amorphous multicomponent oxide with In, Ga and Zn cations in a mole ratio of 3:1:2, O atom (bonded to 1 Ga and 3 Zn; 2.96 Å from the defect) at interstitial H (charge -1; as H on metal; nearest metals Ga at 1.6 Å, In at 2.2 Å, Zn at 3.2 Å, Zn at 3.3 Å and Zn at 3.3 Å) by r2SCAN (remark: not checked against measurements; a learned potential made the glass; usually not the lowest form at this charge; without the cell's charged background, about 0.2 eV higher per unit of positive charge; with the core hole its sign may differ) -> initial-state O 1s binding-energy shift (relative to its element's mean in the defect-free film) -0.17 eV, initial-state O 1s binding-energy shift (relative to the same atom without the defect) 0.04 eV
rutile TiO2 with 2 Y_Ti and 1 V_O per 12-f.u. cell, lowest-energy configuration found, zero stress, space group Pm, axes of the ideal rutile cell with a ≤ b by PBEsol (remark: not checked against measurements; the rutile cell can't hold a distortion that may lower it; its symmetry isn't settled) -> lattice constant a 4.704 Å, lattice constant b 4.704 Å, lattice constant c 3.070 Å, volume per formula unit 33.87 Å³, largest deviation of a cell angle from 90° 4.7 degrees